## (110)-oriented Fe$_{2}$PdPt surface (space group P4/mmm, #123), slab thickness = 3.8 Å
GGA-PBEsol results
spin polarisation in the vicinity of the Fermi level: -60.95 %
maximum spin magnetic moment on a single atom: 3.088 μB

## HfTa2C2 (space group Immm)
r2SCAN+D3(BJ)+SOC results
mean density of states in a window of roughly ±0.2 eV centred on E$_{F}$: 0.280 states/eV per atom

## CaO$_{3}$Pd (space group P6$_{3}$22, #182), neutral V$_\text{O}$ defect, 30 atoms/cell
HSE06 results
calculated maximum gap around the Fermi energy: 1.595 eV
calculated E$_{gap}$ (HOMO-LUMO): 1.595 eV

## (110)-oriented NbPd$_{3}$Zr$_{4}$ surface (space group P4/mmm, #123), slab thickness = 12.0 Å
GGA-PBEsol results
mean density of states in a window of roughly ±0.2 eV centred on E$_{F}$: 1.164 states/eV per atom

## Ru2Co (space group P-3m1), (0001) surface, 12.6 Å film
r²SCAN results
mean density of states in a window of roughly ±0.2 eV centred on E$_{F}$: 1.199 states/eV per atom
spin polarisation in the vicinity of the Fermi level: -7.93 %
maximum spin magnetic moment on a single atom: 2.054 μB

## PtSeTe (space group P-3m1, #164), two-dimensional crystal, layer count 2
LDA results
mean density of states in a window of roughly ±0.2 eV centred on E$_{F}$: 0.346 states/eV per atom

## Ag$_{3}$Ba$_{2}$MgSn$_{4}$ (space group C222, #21), As$_\text{Sn}$ defect (site 1 of 3), substitution level 1/12
r²SCAN results
lattice parameter a: 6.726 angstrom
b-axis length: 6.763 angstrom
c: 11.92 angstrom
mean dopant-site bond length (CN = 4): 2.786 angstrom
ΔV/V (per-atom volumes): -0.733 %

## Ag$_{3}$Ba$_{4}$LiPd$_{4}$Zn$_{4}$ (space group R3m, #160)
AM05 results
mean density of states in a window of roughly ±0.4 eV centred on E$_{F}$: 0.423 states/eV per atom
mixing enthalpy with respect to R3m BaPdAgZn and R3m BaPdLiZn: -5.040 meV/atom